First-principles data

r2SCAN+D3(BJ) predicts that Ag₂SbF₈ (C2/m) has a DOS within ~0.4 eV of E_F of 0.234 states/eV per atom.
r2SCAN meta-GGA gives MgTiNi (P4/nmm) a DOS within ~0.4 eV of E_F of 0.783 states/eV per atom.
PBEsol+D3(BJ) gives a neutral Al vacancy in Zr6InAl (Pm-3) (32-atom cell) a DOS within ~0.4 eV of E_F of 1.091 states/eV per atom.
optB88-vdW predicts that a Nb_Ta center in TaZr₃S₈ (R-3m) (site fraction 1/4) has a DOS within ~0.4 eV of E_F of 0.328 states/eV per atom.
r2SCAN+SOC predicts that a Ta_Ti center (site 3 of 3) in Ti₅B₆ (Cmmm) (site fraction 1/20) (remark: doubtful: the average over energy may be far from the value at the Fermi level itself, and can even change the other way) has a DOS within ~0.4 eV of E_F of 0.405 states/eV per atom.
r2SCAN meta-GGA gives a V_As⁰ center (next to 3 Co, 1 Pd and 4 Ti) in Pd₂Co₂Ti₃As₄ (Pm) (33 atoms per supercell) a DOS within ~0.4 eV of E_F of 0.532 states/eV per atom, a spin polarisation of the electronic states near the Fermi level of -25.81 %, a cell spin magnetic moment of 4.933 μB and a maximum local spin moment of 1.540 μB.
r2SCAN meta-GGA predicts that a V_Co⁰ center in Co₃Ti₅ (P6₃/mcm) (32 atoms per supercell) has a DOS within ~0.4 eV of E_F of 1.088 states/eV per atom.
HSE06 hybrid DFT gives a Ta_In center in NaCl-type InP (site fraction 1/16) a DOS within ~0.4 eV of E_F of 0.264 states/eV per atom.
v2-sregTM gives a vanadium-on-Ti substitution in Al₅Ti₂ (I4/mmm) (site fraction 1/10) a DOS within ~0.4 eV of E_F of 0.692 states/eV per atom.
r2SCAN+SOC predicts that a Te_I center in Mo₃S₃I (R-3) (site fraction 1/4) has a DOS within ~0.4 eV of E_F of 0.587 states/eV per atom.
DFT (PBEsol) gives a V_S⁰ center (site 1 of 2) in Y₈SiSe₃S₄ (R-3m) (32 atoms per supercell) a DOS within ~0.4 eV of E_F of 0.387 states/eV per atom.
r2SCAN meta-GGA predicts that In₂Ni₃Se₂ (R-3m) has a DOS within ~0.4 eV of E_F of 0.475 states/eV per atom.
r2SCAN+rVV10 gives a V_O⁰ center (site 3 of 3) in Nb₄Ba₅LiO₁₅ (R-3m) (25 atoms per supercell) a DOS within ~0.4 eV of E_F of 0.212 states/eV per atom.
HISS gives a Zn_Nb⁰ center in ZnPdNbTi (P4mm) (32 atoms per supercell) a DOS within ~0.4 eV of E_F of 0.443 states/eV per atom.
r2SCAN+D3(BJ)-ATM gives a Sr_Ca⁰ center in NbCaSr₂O₆ (P2₁/c) (40 atoms per supercell) a DOS within ~0.4 eV of E_F of 0.938 states/eV per atom.
rMS-RPBEl gives Se substituting for S in CoAsS (Pmn21) (1 in 8) a DOS within ~0.4 eV of E_F of 0.100 states/eV per atom.
DFT-LDA gives a Nᵢ⁰ center in Al₈Rh₂Ir (P1) (33 atoms per supercell) a DOS within ~0.4 eV of E_F of 0.302 states/eV per atom.
r2SCAN+SOC predicts that a Ge_Ga center (next to 2 Ga, 6 Zn and 4 Zr) in Ga₃Zn₃Zr₂ (Pmmm) (site fraction 1/12) has a DOS within ~0.4 eV of E_F of 0.248 states/eV per atom.
DFT (PBEsol) predicts that AlPt₄La₂Si₃ (C222) has a DOS within ~0.4 eV of E_F of 0.557 states/eV per atom.
rev-vdW-DF2 gives a Hf_Sc center in Heusler GaCu₂Sc (Fm-3m) (site fraction 1/8) a DOS within ~0.4 eV of E_F of 0.314 states/eV per atom.
DFT (PBEsol) gives a Si_C center (next to 5 Nb and 1 Ti) in WNb₂TiC₂ (Pm) (site fraction 1/8) a DOS within ~0.4 eV of E_F of 0.545 states/eV per atom.
r2SCAN+SOC gives InPd₁₂Sc₃ (P4/mmm) a DOS within ~0.4 eV of E_F of 0.646 states/eV per atom.
r2SCAN-L predicts that a Bi_Sn center (site 2 of 4) in Sn₄TaS₆Se₄ (P3m1) (site fraction 1/12) has a DOS within ~0.4 eV of E_F of 0.227 states/eV per atom.
rev-vdW-DF2 predicts that CuPd₉Zr₂ (P4/mmm) has a DOS within ~0.4 eV of E_F of 0.639 states/eV per atom.
r2SCAN+SOC gives a C_P center (5-fold site) in beta-WP₂ (x_C = 6.25%) a DOS within ~0.4 eV of E_F of 0.196 states/eV per atom.
HISS gives Pb₂MnZr₆ (P-62m) a DOS within ~0.4 eV of E_F of 0.697 states/eV per atom.
HSE06 hybrid DFT gives a Ti_Hf⁰ center in RhTi₃Hf₂ (R-3m) (24 atoms per supercell) a DOS within ~0.4 eV of E_F of 1.004 states/eV per atom.
r2SCAN meta-GGA predicts that Ni₃PdLaB (P6/mmm) has a DOS within ~0.4 eV of E_F of 0.440 states/eV per atom.
rVV10 predicts that a V_S⁰ center (site 1 of 4) in Sn₂TaZrS₈ (P2/m) (24 atoms per supercell) has a DOS within ~0.4 eV of E_F of 0.283 states/eV per atom.
r2SCAN meta-GGA gives AuLa₂ (Pnma) a DOS within ~0.4 eV of E_F of 0.899 states/eV per atom.
DFT (PBEsol) gives a neutral W vacancy (next to 8 W) in VW3 (Fm-3m) (32-atom cell) a DOS within ~0.4 eV of E_F of 0.590 states/eV per atom.
r2SCAN+SOC predicts that a V_Sc⁰ center in BiSc₄Sb₂ (I-42d) (28 atoms per supercell) has a DOS within ~0.4 eV of E_F of 0.882 states/eV per atom.